formula & space group & theory & remark & excess enthalpy over a mechanical mixture of P4/mmm BaSrZr$_{2}$O$_{6}$ and P4/mmm BaCaZr$_{2}$O$_{6}$ [meV/atom] \\
\hline
tetragonal ordered Ba$_{0.5}$Sr$_{0.25}$Ca$_{0.25}$ZrO$_{3}$ & No. 139 & SevenNet-0 (machine-learned potential) & doubtful: the cell and its end members may not have kept one structure & 0.293 \\